DFT results

Compound & Space group & Case & Theory & Remark & Result \\
\hline
monoclinic HfO2(001) on amorphous SiO2 & - & O atom (bonded to 2 Hf at 1.93 to 1.96 Å with an angle of 121°; 5.2 Å from the defect's centre; 0.3 Å into the monoclinic HfO2 from the interface) at interstitial H (charge -1; 1.3 Å into the amorphous SiO2 from the interface) in a stack & r²SCAN ΔSCF on HSE06 geometries & atoms' shifts narrowly missed their lab check; one small model of the interface & change in the same atom's O 1s binding energy on introducing the defect -0.18 eV \\
clean (10-10)-oriented AlN surface & - & surface Al atom (bonded to 3 N, and to C of the adsorbate; 0.1 Å above the adsorbate-free surface's top heavy atom) beside intact adsorbed AlMe3, adsorbate coverage of 1.08 per nm² & r²SCAN ΔSCF on r²SCAN+rVV10 geometries & its lab check passed, but had no case like this; at best metastable, as a reacted form is lower & XPS chemical shift of Al 2p3/2 from the substrate component 0.56 eV; initial-state Al 2p3/2 chemical shift referenced to the substrate signal 0.43 eV; final-state contribution to the Al 2p3/2 core-level shift relative to the substrate peak 0.13 eV \\
amorphous indium zinc oxide with an atomic In:Zn ratio of 1:1 & - & O atom (neighbours Zn at 1.90 Å (which has 4 O), In at 2.23 Å (6 O), In at 2.31 Å (5 O), In at 2.32 Å (6 O)), no defects, quench #4, broadening = 1 eV, energy calibrated to expt. ZnO peak & LAK with a full core hole on r²SCAN geometries & such values missed their lab check; a learned potential made the glass & O K-edge onset energy (σ = 0.25 Mb) 531.21 eV; centre of gravity of the oxygen K-edge X-ray absorption spectrum over 528–548 eV 538.19 eV; 1st peak energy in O K-XANES (of 3 peaks) 533.0 eV; O K-edge XAS peak position (peak 2 of 3) 537.9 eV; O K-edge photoabsorption peak location (no. 3 of 3) 539.3 eV \\
InGaZnO$_{4}$ (amorphous, low density, 5.53 g/cm³) & - & In atom (neighbours O at 2.01, 2.02, 2.10 and 2.24 Å; nearest metal Zn at 3.09 Å; 2.17 Å from the defect) at an O vacancy (charge +2; the missing O was bonded to 2 In and 1 Ga; nearest metals In at 2.2 Å, Ga at 2.3 Å, In at 2.4 Å, In at 3.3 Å and Ga at 3.6 Å) & HSE06 on r²SCAN geometries & such values missed their lab check, which had only other elements; a learned potential made the glass & ¹¹⁵In quadrupolar coupling constant C_Q 425 MHz; EFG asymmetry parameter η 0.69 \\
elementary step NH$_{3}$* → NH$_{2}$* + H* on the Si-terminated (210) surface of TiSi (cell with b < c < a) & - & - & rev-vdW-DF2 & - & transition-state N–H bond length for the bond being broken 1.55 Å; TS imaginary mode frequency with a frozen slab (absolute value) 927 cm⁻¹; net adsorbate charge at the transition state from Bader analysis -0.57 e; zero-point energy correction to the forward activation energy -0.23 eV \\
4H-silicon carbide & P6$_{3}$mc & F–vacancy complex ($\mathrm{F_{C}}$–$\mathrm{V_{C}}$), 4H polytype, charge state +1, point group Cs & DFT-r2SCAN & - & d(F–Si) at the defect 1.630 Å; total spin magnetic moment 0 Bohr magnetons \\
bare (0001)-oriented cobalt surface & - & surface Co atom (bonded to 9 Co, and to F of the adsorbate; 0.1 Å above the adsorbate-free surface's top heavy atom; one of 7 alike) beside reacted SF6 (split into F4S (on Co) and 2 × F (on Co)), adsorbate coverage of 1.19 per nm² & r²SCAN ΔSCF on r²SCAN+rVV10 geometries & its lab check passed, but had no case like this; other products may be lower; about the mean of a spin-split line & XPS chemical shift of Co 2p3/2 from the substrate component -0.12 eV; initial-state Co 2p3/2 chemical shift referenced to the substrate signal -0.17 eV; final-state contribution to the Co 2p3/2 core-level shift relative to the substrate peak 0.05 eV \\
ScAl7N8 & Cm & Zn on Sc's site, an ordered alloy & DFT-r2SCAN & - & no. of unpaired electrons for defect charge 0 1; no. of unpaired electrons for defect charge -1 0.0 \\
gas-phase dissociation CuF(vtms) → CuF + SiMe3(vinyl) & - & vtms: vinyltrimethylsilane & r²SCAN-D4//ωB97X-D3(BJ) & not checked against measurements & energy required to break the bond at T = 0 K 2.43 eV \\
Ta(NH3)I4 adsorbed on N-terminated ε-TaN(10-11) & - & - & rev-vdW-DF2 & some starts fell apart, so it may be short-lived & minimum bond length from adsorbed-species tantalum to surface nitrogen 2.02 Å; shortest Ta-Ta bond length at the adsorbate/surface interface 3.05 Å; minimum bond length from adsorbed-species iodine to surface tantalum 2.82 Å; longest intra-adsorbate Ta-I bond length 3.09 Å; tantalum–nitrogen bond length in the adsorbate 2.33 Å; nitrogen–hydrogen bond length in the adsorbate 1.03 Å \\
amorphous In-Ga-Zn-O (In:Ga:Zn = 3:2:1) & - & O atom (bonded to 2 Ga and 1 Zn; 3.10 Å from the defect) at an O vacancy (charge +2; the missing O was bonded to 3 In and 1 Ga; nearest metals Ga at 2.1 Å, In at 2.3 Å, In at 2.4 Å, In at 2.8 Å and Zn at 2.9 Å) & DFT-r2SCAN & not checked against measurements; a learned potential made the glass; includes a lasting rearrangement of the glass; without the cell's charged background, about 0.2 eV higher per unit of positive charge; with the core hole its sign may differ & initial-state O 1s core-level binding energy shift relative to the O average in the defect-free film -0.30 eV; O 1s BE shift (initial state only, same atom, defective minus pristine) 0.08 eV \\
the reaction SiCH3* + H* → CH4* + Si* on Si-terminated hexagonal MoSi2(10-11) & - & - & rev-vdW-DF2 & - & transition-state C–Si bond length for the bond being broken 2.20 Å; carbon-hydrogen distance in the activated complex (bond being formed) 1.39 Å; TS imaginary mode frequency with a frozen slab (absolute value) 1329 cm⁻¹; net adsorbate charge at the transition state from Bader analysis 0.07 e; zero-point energy correction to the forward activation energy -0.07 eV \\
pseudomorphic Al on Ir(111) & - & 2 monolayers & r²SCAN+rVV10 & - & surface work function 3.84 eV; d$_{min}$(first layer–Ir_sub) 2.55 Å; mean Bader charge per first-layer atom 1.37 e; surface-layer spin moment per atom, magnitude, from Hirshfeld analysis 0.00 Bohr magnetons \\
amorphous indium gallium oxide with an atomic In:Ga ratio of 3:1 & - & In atom (bonded to 5 O and 1 H; to 6 O without the defect; 1.74 Å from the defect) at interstitial H (charge -1; as H on metal; nearest metals Ga at 1.7 Å, In at 1.7 Å, Ga at 2.6 Å, In at 2.9 Å and In at 3.4 Å) & HSE06 on r²SCAN geometries & such values missed their lab check, which had only other elements; a learned potential made the glass; usually not the lowest form at this charge; includes a lasting rearrangement of the glass & ¹¹⁵In quadrupolar coupling constant C_Q -253 MHz \\
gas-phase reaction Hf(OEt)4 + HF → HfF(OEt)3 + EtOH & - & - & PBE0-D3(BJ) & - & magnitude of the imaginary vibrational frequency at the first-order saddle point 153 cm⁻¹; length of the F-H bond being cleaved at the first-order saddle point 1.062 Å; length of the Hf-O bond being cleaved at the first-order saddle point 2.072 Å; internuclear distance of the partially formed O-H bond in the activated complex 1.300 Å; internuclear distance of the partially formed Hf-F bond in the activated complex 2.359 Å \\
the aqueous cleavage of the Ge-Si bond of GeF3-SiH3 (a cluster model of SiGe) by water & - & 3 further explicit waters, in pure water, associative path & LC-ωPBE-D3(BJ)/SMD//B3LYP-D4 & this method missed its lab check; ωB97M-V's barriers for Ge and SiGe are far above those from measured etch rates & Δ‡G at 25 °C (greatest increase from the reactants or any preceding local minimum) 187.4 kJ/mol; log10 of the pseudo-first-order Eyring rate constant per bond in s⁻¹ at 25 °C in pure water -20.0 \\
amorphous In-Ga-Zn-O (In:Ga:Zn = 1:3:2) & - & Ga atom (bonded to 4 O at 1.81 to 1.94 Å), melt-quench model no. 3, without defects & LAK on r²SCAN geometries & such values missed their lab check; a learned potential made the glass & ⁷¹Ga quadrupole coupling constant (C_Q) -17.8 MHz \\
HCOOH on O-precovered Ru(0001) (11.8 O/nm²) & - & in-plane cell area 1.02 nm² & RPBE//rev-vdW-DF2 & the same calculation in rev-vdW-DF2 missed its lab check on clean surfaces & surface binding energy of the adsorbate, E$_{b}$ (negative if bound) 0.14 eV; shift in adsorption energy vs. the clean surface (positive if weaker) 0.32 eV \\
amorphous In-Ga-Zn oxide (In:Ga:Zn = 1:2:1) & - & O atom (neighbours Ga at 1.83 Å (which has 4 O), Zn at 1.95 Å (4 O), In at 2.21 Å (6 O), Zn at 2.26 Å (4 O); 2.95 Å from the defect) at an O vacancy (charge 0; the missing O was bonded to 1 In, 1 Ga and 1 Zn; nearest metals Ga at 1.6 Å, Zn at 1.8 Å, In at 2.0 Å, Zn at 3.4 Å and Ga at 3.5 Å), 1 eV broadening, energy scale calibrated to ZnO's measured peak & r²SCAN with half a core hole & not checked against measurements; a learned potential made the glass & peak absorption cross section at the oxygen K edge (1st peak out of 3) 0.82 Mb; cross section at the 2nd of 3 maxima in the O K-edge NEXAFS 1.17 Mb; photoabsorption cross-section σ at the 3rd of 3 O K-edge peaks 0.40 Mb \\
In4AsP3 & P-43m & O on P's site, an ordered alloy & r²SCAN+rVV10 & - & Bader charge of the O atom in charge state +1 -1.25 e; Bader charge of the O atom in charge state 0 -1.27 e; Bader charge of the O atom in charge state -1 -1.27 e \\
gas-phase dissociative electron attachment e⁻ + Nb(NtBu)(NEt2) → Nb(NEt2) + NtBu⁻ & - & - & PBE0-D3(BJ)//ωB97X-D3(BJ) & not checked against measurements; a ground state's spin is unsure & 0 K thermochemical limit for the reaction 4.72 eV \\
gaseous MoBr(CO) & - & name: bromo(carbonyl)molybdenum & binary-encounter-Bethe (BEB) theory on Hartree-Fock orbitals with an ωB97M-V threshold & not checked against measurements; Hartree-Fock's electronic state may differ from DFT's & total cross section for ionization by electron impact at 10 eV 0.287 Å²; total cross section for ionization by electron impact at 12 eV 1.21 Å²; total cross section for ionization by electron impact at 15 eV 3.19 Å²; total cross section for ionization by electron impact at 20 eV 5.76 Å²; total cross section for ionization by electron impact at 30 eV 9.11 Å²; total cross section for ionization by electron impact at 50 eV 11.5 Å² \\
polar orthorhombic (Pca21) ZrO$_{2}$ with Al on 6.25% of the cation sites and compensating vacancies on 1.56% of the O sites & - & (001) epitaxial film, biaxial strain of -2%, alloy modelled by one Zr$_{30}$Al$_{2}$O$_{63}$ SQS, spatially uniform switching by oxygen transit through the metal planes, via Pbcm & HSE06 on r²SCAN+rVV10 geometries & - & computed E$_{gap}$ (at the transition state) 4.93 eV \\
beta-Si3N4 & P63/m & C on Si's site next to Hf on Si's site, charge -3, C1 symmetry, local vibrational mode: the 2nd highest of 2 found about its light atoms & DFT-r2SCAN & the defect has a further local mode, which wasn't calculated; may lie within the host's longitudinal optical band & ¹²C→¹³C isotope shift of the harmonic frequency for the defect's C atom -19.5 cm⁻¹; harmonic wavenumber shift Δν for ¹⁵N-for-¹⁴N substitution at one nitrogen atom 1.43 Å from the defect's carbon -13.2 cm⁻¹ \\
Ga$_{2}$O$_{3}$ (amorphous) & - & O atom (bonded to 3 Ga; 3.10 Å from the defect) at an O vacancy (charge +2; the missing O was bonded to 4 Ga; nearest metals Ga at 1.9 Å, Ga at 2.1 Å, Ga at 2.4 Å, Ga at 2.6 Å and Ga at 3.1 Å) & LAK on r²SCAN geometries & such values missed their lab check; a learned potential made the glass & C_Q (e²qQ/h) of ¹⁷O 4.99 MHz \\
non-crystalline Al$_{2}$O$_{3}$ with 7.2 surface OH groups per square nanometer & - & MoO2Cl2 adsorbed on a full inhibitor layer of 1-octanethiol (bound by OctSH + OH* → C8H17S* + H2O; 4.5 per nm²), less one molecule per cell,, A = 1.11 nm² per cell & transition-state theory on rev-vdW-DF2//r²SCAN+rVV10 & not checked against measurements; one patch of a glass that a learned potential made; the slab has a lower form; with estimated vibrations & k$_{B}$ T² d ln k$_{des}$/dT for molecular desorption at 400 °C 0.57 eV; log10(k$_{des}$/s⁻¹) for molecular desorption at 250 °C 11.8; log10(k$_{des}$/s⁻¹) for molecular desorption at 400 °C 13.0 \\
Rh2Si & Pnma & (001) surface, outer planes as cut: Rh/Rh/Si/Rh at depths of 0.0/0.8/1.5/1.7 Å, axes: 5.5 × 3.9 × 7.4 Å & optB88-vdW//rev-vdW-DF2 & not checked against measurements & specific surface energy (at mid-range chemical potentials) 2.78 J/m² \\
α-cristobalite SiO2(101) with 4.9 F per nm² & - & etch step (*O)3SiF + CH3F(g) → (*O)2SiF2 + *OCH3 (CH3F breaking the Si-O back bond), 1.63 nm² cell & transition-state theory on RPBE//r²SCAN+rVV10 & r2SCAN+rVV10 missed its lab check on barriers & log10 of the reaction rate per free site in s⁻¹ from the gas phase at 1 Torr and 25 °C -46.6; log10 of the reaction rate per free site in s⁻¹ from the gas phase at 1 Torr and 250 °C -25.4; log10 of the reaction rate per free site in s⁻¹ from the gas phase at 1 Torr and 600 °C -13.9 \\
reaction SnCl$_{2}$(g) + e⁻ → SnCl⁺(g) + Cl⁻(g) + e⁻ & - & - & ωB97M-V//ωB97X-D3(BJ) & not checked against measurements & 0 K thermochemical limit for the reaction 7.48 eV \\
B substituting for Si at the Σ9 (221)[1-10] symmetric tilt grain boundary in fluorite CoSi2 & - & one impurity atom per 1.27 nm² & DFT-r2SCAN & not checked against measurements & Rice-Wang ΔW$_{sep}$ per solute, most favorable free-surface site on either side of the fracture (< 0 embrittling) 0.16 eV; areal change in separation energy caused by the solute, for the most favorable site on either fracture surface 0.02 J/m²; free-surface segregation energy ΔE$_{seg}$^FS in CoSi$_{2}$, relative to the solute on a substitutional bulk site, for the most stable site on either fracture surface (negative = segregation favored) -1.01 eV \\
P segregated to the Σ17 (530)[001] symmetrical tilt grain boundary in body-centered cubic Mo & - & interstitial, 3.46 solute atoms/nm² & r²SCAN + Landauer transport & this method missed its lab check on pure metals' clean boundaries; the solute changed the boundary's structure; may not be converged & change in specific resistance relative to the clean grain boundary 0.085 fΩ m²; area-specific resistance 0.946 fΩ m²; average electron reflection coefficient 53.1 %; Landauer conductance divided by cross-sectional area 0.5619 ×10¹⁵ S/m² \\
the gas-phase dissociative electron attachment e⁻ + InH2I → InHI + H⁻ & - & - & PBE0-D3(BJ)//ωB97X-D3(BJ) & not checked against measurements & 0 K thermochemical limit for the reaction 2.16 eV \\